{"formula": "tetragonal Sn₂Sb", "sg": "#141", "xc": "r2SCAN+rVV10", "bulk modulus [GPa]": 58}
{"formula": "monoclinic La₂BiV₂O₈(AsO₄)", "sg": "#15", "xc": "DFT-r2SCAN", "bulk modulus [GPa]": 118}